First-principles data

crystal, case, theory, remark, segregation energy from substitutional solution in bulk silicon (negative when the solute is bound) [eV]
Au substituting for Si at the Σ7 (321)[-111] symmetric tilt grain boundary in diamond-cubic Si, "substituting for Si 0.9 Å from the boundary plane, charge 0, one solute atom per 1.66 nm²", r²SCAN, not checked against measurements, -0.87